## 4H-SiC, Rh on the C site (Rh_C), 1×10²⁰ cm⁻³ defects of charge +1 on quasi-cubic C sites of the 4H lattice, ignoring scattering by free carriers
HSE06 (partly with r2SCAN force constants) + T-matrix and Boltzmann transport results
remark: the same calculation in r2SCAN missed its lab check on dopants that give free carriers; the defect's scattering is probably a little low; from a small supercell, whose images affect the defect strongly
average rate of phonon scattering by defects at 2 THz: 2.0 ns⁻¹
average rate of phonon scattering by defects at 3 THz: 260 ns⁻¹
average rate of phonon scattering by defects at 4 THz: 350 ns⁻¹
average rate of phonon scattering by defects at 6 THz: 71 ns⁻¹
average rate of phonon scattering by defects at 8 THz: 120 ns⁻¹
average rate of phonon scattering by defects at 12 THz: 170 ns⁻¹

## corundum (Al2O3), Mg in an interstitial position (Mg_i), 1×10²⁰ cm⁻³ of defects in the +2 charge state, neglecting phonon-carrier scattering
PBEsol (partly with r2SCAN force constants) + T-matrix and Boltzmann transport results
remark: the same calculation in r2SCAN missed its lab check on dopants that give free carriers; the defect's scattering is probably a little low
average rate of phonon scattering by defects at 2 THz: 0.81 ns⁻¹
average rate of phonon scattering by defects at 3 THz: 4.1 ns⁻¹
average rate of phonon scattering by defects at 4 THz: 14 ns⁻¹
average rate of phonon scattering by defects at 6 THz: 140 ns⁻¹
average rate of phonon scattering by defects at 8 THz: 180 ns⁻¹
average rate of phonon scattering by defects at 12 THz: 190 ns⁻¹

## monoclinic Ga2O3, Nb on the Ga site (Nb_Ga), octahedral Ga position, defect charge +2, N_defect = 1 x 10^20 cm^-3, carrier scattering of phonons omitted
HSE06 (partly with r2SCAN force constants) + T-matrix and Boltzmann transport results
remark: the same calculation in r2SCAN missed its lab check on dopants that give free carriers; the defect's scattering is probably a little low; the longest shear waves are probably too slow
average rate of phonon scattering by defects at 1 THz: 1.0 ns⁻¹

## diamond (C), As in an interstitial position (As_i), defect density 1e20 cm-3, +1 charge state, 2 unpaired spins, electron-phonon scattering not included
HSE06 (partly with r2SCAN force constants) + T-matrix and Boltzmann transport results
remark: the same calculation in r2SCAN missed its lab check on dopants that give free carriers; leaves out scattering by the defect's spin or reorientation; from a small supercell, whose images affect the defect strongly
average rate of phonon scattering by defects at 4 THz: 7.7 ns⁻¹
average rate of phonon scattering by defects at 6 THz: 490 ns⁻¹
average rate of phonon scattering by defects at 8 THz: 480 ns⁻¹
average rate of phonon scattering by defects at 12 THz: 210 ns⁻¹
average rate of phonon scattering by defects at 16 THz: 190 ns⁻¹
average rate of phonon scattering by defects at 24 THz: 140 ns⁻¹

## wurtzite AlN (P63mc), C on N's site, charge -1, no free-carrier scattering, 1e20 defects/cm³
r2SCAN + T-matrix and Boltzmann transport results
remark: this method missed its lab check on dopants that give free carriers; the defect's scattering is probably a little low; the change in the bonds probably reaches beyond the atoms calculated
average rate of phonon scattering by defects at 2 THz: 0.041 ns⁻¹
average rate of phonon scattering by defects at 3 THz: 0.26 ns⁻¹
average rate of phonon scattering by defects at 4 THz: 0.96 ns⁻¹
average rate of phonon scattering by defects at 6 THz: 8.5 ns⁻¹
average rate of phonon scattering by defects at 8 THz: 27 ns⁻¹
average rate of phonon scattering by defects at 12 THz: 11 ns⁻¹

## MgO (Fm-3m), Fe on Mg's site, charge +1, 5 unpaired electrons, no free-carrier scattering, 1e20 defects/cm³
r2SCAN + T-matrix and Boltzmann transport results
remark: this method missed its lab check on dopants that give free carriers; the defect's scattering is probably a little low; leaves out scattering by the defect's spin or reorientation
average rate of phonon scattering by defects at 2 THz: 0.16 ns⁻¹
average rate of phonon scattering by defects at 3 THz: 0.94 ns⁻¹
average rate of phonon scattering by defects at 4 THz: 4.8 ns⁻¹
average rate of phonon scattering by defects at 6 THz: 130 ns⁻¹
average rate of phonon scattering by defects at 8 THz: 53 ns⁻¹
average rate of phonon scattering by defects at 12 THz: 86 ns⁻¹